Calculated properties

Formula; Symmetry; Theory; Remark; Result; measured
HgSiNP; P3m1; optB88-vdW; -; "isotropic shear modulus μ (Hill approximation) 40.21 GPa; Young's modulus (Voigt–Reuss–Hill average) 104.5 GPa; elastic stiffness c11 137.7 GPa; elastic stiffness c12 50.84 GPa; elastic stiffness c13 49.59 GPa; elastic stiffness c33 219.5 GPa"; -
CaMnFeP2; #119; SevenNet-0 (machine-learned potential); -; "isotropic shear modulus μ (Hill approximation) 47.54 GPa; Young's modulus (Voigt–Reuss–Hill average) 119.7 GPa; elastic stiffness c11 216.1 GPa; elastic stiffness c12 98.05 GPa; elastic stiffness c13 58.57 GPa; elastic stiffness c33 63.03 GPa"; -
ScVPSb; #186; PET-MAD-S 1.6 (machine-learned potential); -; "isotropic shear modulus μ (Hill approximation) 69.17 GPa; Young's modulus (Voigt–Reuss–Hill average) 168.9 GPa; elastic stiffness c11 170.2 GPa; elastic stiffness c12 52.30 GPa; elastic stiffness c13 72.70 GPa; elastic stiffness c33 175.6 GPa"; -
Hf3WSi2; #5; PET-MAD-S 1.6 (machine-learned potential); -; "isotropic shear modulus μ (Hill approximation) 99.34 GPa; Young's modulus (Voigt–Reuss–Hill average) 245.5 GPa; polycrystalline Poisson's ratio ν (Hill average) 0.235; polycrystalline P-wave velocity 4.801 km s⁻¹; transverse elastic wave velocity in the polycrystal 2.824 km s⁻¹; elastic-constant Debye temperature TD 360.8 K"; -
Sc2AsN; #8; PET-OMAD-S (machine-learned potential); -; "isotropic shear modulus μ (Hill approximation) 22.24 GPa; Young's modulus (Voigt–Reuss–Hill average) 61.73 GPa; polycrystalline Poisson's ratio ν (Hill average) 0.388; polycrystalline P-wave velocity 5.560 km s⁻¹; transverse elastic wave velocity in the polycrystal 2.381 km s⁻¹; elastic-constant Debye temperature TD 300.6 K"; -
Ag2YInS4; #82; SevenNet-l3i5 (machine-learned potential); -; "isotropic shear modulus μ (Hill approximation) 10.54 GPa; Young's modulus (Voigt–Reuss–Hill average) 29.48 GPa; elastic stiffness c11 54.91 GPa; elastic stiffness c12 43.10 GPa; elastic stiffness c13 44.94 GPa; elastic stiffness c33 60.25 GPa"; -
Ca2ZrTiO6; #99; rigid-ion Morse (force field); -; "isotropic shear modulus μ (Hill approximation) 82.40 GPa; Young's modulus (Voigt–Reuss–Hill average) 209.7 GPa; polycrystalline Poisson's ratio ν (Hill average) 0.272; polycrystalline P-wave velocity 8.011 km s⁻¹; transverse elastic wave velocity in the polycrystal 4.480 km s⁻¹; elastic-constant Debye temperature TD 635.5 K"; -
CaHfRu4Ge4; #12; MACE-MPA-0 (machine-learned potential); -; "isotropic shear modulus μ (Hill approximation) 38.89 GPa; Young's modulus (Voigt–Reuss–Hill average) 105.6 GPa; polycrystalline Poisson's ratio ν (Hill average) 0.357; polycrystalline P-wave velocity 4.512 km s⁻¹; transverse elastic wave velocity in the polycrystal 2.127 km s⁻¹; elastic-constant Debye temperature TD 273.8 K"; -
Zr2Nb2Si3Ge; #6; PET-MAD-S 1.6 (machine-learned potential); -; "isotropic shear modulus μ (Hill approximation) 90.07 GPa; Young's modulus (Voigt–Reuss–Hill average) 225.6 GPa; polycrystalline Poisson's ratio ν (Hill average) 0.252; polycrystalline P-wave velocity 6.444 km s⁻¹; transverse elastic wave velocity in the polycrystal 3.709 km s⁻¹; elastic-constant Debye temperature TD 480.3 K"; -
rutile-type zirconium oxide; -; PET-MAD-S 1.6 (machine-learned potential); -; "isotropic shear modulus μ (Hill approximation) 86.53 GPa; Young's modulus (Voigt–Reuss–Hill average) 227.7 GPa; elastic stiffness c11 239.8 GPa; elastic stiffness c12 191.3 GPa; elastic stiffness c13 145.7 GPa; elastic stiffness c33 445.4 GPa"; "ZrO2 (monoclinic, P21/c): shear modulus = 96.5 GPa; ZrO2 (phase not stated): Young's modulus = 200 GPa"
In2GaP2Bi; #156; PET-MAD-S 1.6 (machine-learned potential); -; "isotropic shear modulus μ (Hill approximation) 28.05 GPa; Young's modulus (Voigt–Reuss–Hill average) 72.03 GPa; elastic stiffness c11 99.10 GPa; elastic stiffness c12 37.36 GPa; elastic stiffness c13 30.33 GPa; elastic stiffness c33 106.2 GPa"; -
Cd2SnO4; Fd-3m; MACE-MPA-0 (machine-learned potential); -; "isotropic shear modulus μ (Hill approximation) 33.86 GPa; Young's modulus (Voigt–Reuss–Hill average) 92.37 GPa; elastic stiffness c11 152.3 GPa; elastic stiffness c12 93.89 GPa; elastic stiffness c44 37.37 GPa; polycrystalline Poisson's ratio ν (Hill average) 0.364"; -
GeSSe; #156; DFT (LDA); -; "isotropic shear modulus μ (Hill approximation) 22.24 GPa; Young's modulus (Voigt–Reuss–Hill average) 56.90 GPa; elastic stiffness c11 137.0 GPa; elastic stiffness c12 49.61 GPa; elastic stiffness c13 22.95 GPa; elastic stiffness c33 31.72 GPa"; -
Sc3AlO6; #146; SevenNet-l3i5 (machine-learned potential); -; "isotropic shear modulus μ (Hill approximation) 83.79 GPa; Young's modulus (Voigt–Reuss–Hill average) 217.2 GPa; elastic stiffness c11 319.1 GPa; elastic stiffness c12 151.8 GPa; elastic stiffness c13 108.0 GPa; elastic stiffness c33 250.0 GPa"; -
Ag3Cu3Sn2; Pm; PET-MAD-S 1.6 (machine-learned potential); -; "isotropic shear modulus μ (Hill approximation) 24.28 GPa; Young's modulus (Voigt–Reuss–Hill average) 67.15 GPa"; -
cubic strontium titanium oxide; #221; PET-MAD-S 1.6+D3(BJ) (machine-learned potential); -; "isotropic shear modulus μ (Hill approximation) 118.0 GPa; Young's modulus (Voigt–Reuss–Hill average) 290.3 GPa; elastic stiffness c11 341.7 GPa; elastic stiffness c12 98.09 GPa; elastic stiffness c44 115.5 GPa"; shear modulus = 116.78 GPa (perovskite, cubic, 298 K, Hill average of single-crystal constants, ultrasonic pulse), Young's modulus = 267 GPa, C11 = 316 GPa (cubic, single crystal, 298 K, adiabatic), C12 = 103 GPa (cubic perovskite, 298 K), C44 = 123.6 GPa (single crystal, 293 K, ultrasonic)
Ag3Se2; #113; PET-OMat-S (machine-learned potential); -; "isotropic shear modulus μ (Hill approximation) 10.43 GPa; Young's modulus (Voigt–Reuss–Hill average) 29.38 GPa; elastic stiffness c11 67.87 GPa; elastic stiffness c12 40.17 GPa; elastic stiffness c13 47.82 GPa; elastic stiffness c33 73.27 GPa"; -
Al5P3As2; Cm; PET-OMat-S (machine-learned potential); -; "isotropic shear modulus μ (Hill approximation) 43.33 GPa; Young's modulus (Voigt–Reuss–Hill average) 109.2 GPa; polycrystalline Poisson's ratio ν (Hill average) 0.260; Vickers hardness HV from an empirical formula 6.543 GPa; polycrystalline P-wave velocity 6.827 km s⁻¹; transverse elastic wave velocity in the polycrystal 3.888 km s⁻¹"; -
MnCoTi2O6; R3; MACE-MPA-0 (machine-learned potential); not the ground state; "isotropic shear modulus μ (Hill approximation) 41.15 GPa; Young's modulus (Voigt–Reuss–Hill average) 112.9 GPa; elastic stiffness c11 250.7 GPa; elastic stiffness c12 138.3 GPa; elastic stiffness c13 96.59 GPa; elastic stiffness c33 186.3 GPa"; -
FePt6Si; P4/mmm; MACE-MPA-0 (machine-learned potential); -; "isotropic shear modulus μ (Hill approximation) 73.47 GPa; Young's modulus (Voigt–Reuss–Hill average) 200.2 GPa"; -
PtAgIr3; #160; PET-OMAD-S (machine-learned potential); -; "isotropic shear modulus μ (Hill approximation) 122.8 GPa; Young's modulus (Voigt–Reuss–Hill average) 319.8 GPa; elastic stiffness c11 502.1 GPa; elastic stiffness c12 191.4 GPa; elastic stiffness c13 154.9 GPa; elastic stiffness c33 432.6 GPa"; -
antiperovskite Ca3PbO; -; DFT (LDA); -; "isotropic shear modulus μ (Hill approximation) 52.21 GPa; Young's modulus (Voigt–Reuss–Hill average) 123.1 GPa; elastic stiffness c11 125.5 GPa; elastic stiffness c12 33.00 GPa; elastic stiffness c44 56.60 GPa; polycrystalline Poisson's ratio ν (Hill average) 0.179"; -
In6P5As; #25; PET-OMat-S (machine-learned potential); -; "isotropic shear modulus μ (Hill approximation) 30.41 GPa; Young's modulus (Voigt–Reuss–Hill average) 77.27 GPa"; -
In2AlSb2As; #156; PET-OMat-S (machine-learned potential); -; "isotropic shear modulus μ (Hill approximation) 21.52 GPa; Young's modulus (Voigt–Reuss–Hill average) 55.49 GPa; elastic stiffness c11 76.23 GPa; elastic stiffness c12 31.60 GPa; elastic stiffness c13 23.08 GPa; elastic stiffness c33 86.93 GPa"; -
GaB2As3; P3m1; SevenNet-l3i5 (machine-learned potential); -; "isotropic shear modulus μ (Hill approximation) 40.76 GPa; Young's modulus (Voigt–Reuss–Hill average) 104.8 GPa; elastic stiffness c11 126.2 GPa; elastic stiffness c12 38.19 GPa; elastic stiffness c13 59.83 GPa; elastic stiffness c33 186.4 GPa"; -
HfZr2N3; I4/mmm; MACE-MPA-0 (machine-learned potential); -; "isotropic shear modulus μ (Hill approximation) 127.6 GPa; Young's modulus (Voigt–Reuss–Hill average) 328.7 GPa; elastic stiffness c11 422.9 GPa; elastic stiffness c12 213.7 GPa; elastic stiffness c13 143.7 GPa; elastic stiffness c33 478.3 GPa"; -
ZnIn2S2Se2; #35; SevenNet-0+D3(BJ) (machine-learned potential); -; "isotropic shear modulus μ (Hill approximation) 16.79 GPa; Young's modulus (Voigt–Reuss–Hill average) 43.97 GPa; polycrystalline Poisson's ratio ν (Hill average) 0.309; polycrystalline P-wave velocity 3.544 km s⁻¹; transverse elastic wave velocity in the polycrystal 1.862 km s⁻¹; elastic-constant Debye temperature TD 211.1 K"; -
ordered Cd0.375Zn0.625S; #156; SevenNet-l3i5 (machine-learned potential); -; "isotropic shear modulus μ (Hill approximation) 20.73 GPa; Young's modulus (Voigt–Reuss–Hill average) 55.89 GPa; elastic stiffness c11 88.51 GPa; elastic stiffness c12 47.67 GPa; elastic stiffness c13 42.10 GPa; elastic stiffness c33 114.5 GPa"; -
TiWC; #156; MACE-MPA-0 (machine-learned potential); -; "isotropic shear modulus μ (Hill approximation) 110.9 GPa; Young's modulus (Voigt–Reuss–Hill average) 291.5 GPa; elastic stiffness c11 450.1 GPa; elastic stiffness c12 182.2 GPa; elastic stiffness c13 152.3 GPa; elastic stiffness c33 487.0 GPa"; -
Sn2Te3Se; R-3m; DFT-r2SCAN; -; "isotropic shear modulus μ (Hill approximation) 11.68 GPa; Young's modulus (Voigt–Reuss–Hill average) 30.68 GPa; elastic stiffness c11 44.49 GPa; elastic stiffness c12 25.82 GPa; elastic stiffness c13 14.04 GPa; elastic stiffness c33 50.37 GPa"; -
EuGeN2; P3m1; PET-OMat-S (machine-learned potential); -; "isotropic shear modulus μ (Hill approximation) 11.91 GPa; Young's modulus (Voigt–Reuss–Hill average) 34.10 GPa; elastic stiffness c11 98.29 GPa; elastic stiffness c12 59.17 GPa; elastic stiffness c13 82.46 GPa; elastic stiffness c33 151.2 GPa"; -
Cd2ZnS3; #156; MACE-MPA-0 (machine-learned potential); -; "isotropic shear modulus μ (Hill approximation) 18.07 GPa; Young's modulus (Voigt–Reuss–Hill average) 48.79 GPa; elastic stiffness c11 82.94 GPa; elastic stiffness c12 39.51 GPa; elastic stiffness c13 35.77 GPa; elastic stiffness c33 101.0 GPa"; -